InGaZnO4 (amorphous, quench rate = 3 K/ps), Ga atom (bonded to 4 O at 1.83 to 1.98 Å), defect-free, quenched sample 3 | LAK on r2SCAN geometries (remark: such values missed their lab check; a learned potential made the glass) | gallium-71 quadrupolar coupling C_Q 22.5 MHz
amorphous In-Ga oxide (In:Ga = 1:2), Ga atom (bonded to 5 O; 3.52 Å from the defect) at interstitial H (charge -1; as H on metal; nearest metals Ga at 1.8 Å, In at 1.9 Å, In at 2.7 Å, Ga at 2.9 Å and Ga at 3.4 Å) | HSE06 on r2SCAN geometries (remark: such values missed their lab check; a learned potential made the glass; usually not the lowest form at this charge) | gallium-71 quadrupolar coupling C_Q 24.4 MHz
Ga2O3 with an amorphous structure, Ga atom (bonded to 5 O; 3.05 Å from the defect) at an O vacancy (charge 0; the missing O was bonded to 2 Ga; nearest metals Ga at 1.3 Å, Ga at 1.6 Å, Ga at 3.0 Å, Ga at 3.5 Å and Ga at 3.7 Å) | DFT (r2SCAN) (remark: such values missed their lab check; a learned potential made the glass; includes a lasting rearrangement of the glass) | gallium-71 quadrupolar coupling C_Q 22.5 MHz | asymmetry parameter η of the electric field gradient tensor 0.77
amorphous InGaZnO_x (In/Ga/Zn molar ratio 1/3/2), Ga atom (bonded to 4 O; 3.64 Å from the defect) at an O vacancy (charge 0; the missing O was bonded to 2 In, 1 Ga and 1 Zn; nearest metals In at 1.8 Å, In at 1.9 Å, Ga at 2.2 Å, Zn at 2.5 Å and Ga at 3.6 Å) | DFT (r2SCAN) (remark: such values missed their lab check; a learned potential made the glass) | gallium-71 quadrupolar coupling C_Q 13.3 MHz | asymmetry parameter η of the electric field gradient tensor 0.81
amorphous InGaZnO_x (In/Ga/Zn molar ratio 3/1/2), Ga atom (bonded to 6 O; 3.53 Å from the defect) at interstitial H (charge -1; as H on metal; nearest metals Zn at 1.7 Å, Ga at 1.8 Å, In at 2.6 Å, Ga at 3.2 Å and Zn at 3.2 Å) | DFT (r2SCAN) (remark: such values missed their lab check; a learned potential made the glass; usually not the lowest form at this charge; the sign means little, as η is near 1) | gallium-71 quadrupolar coupling C_Q 7.0 MHz | asymmetry parameter η of the electric field gradient tensor 0.97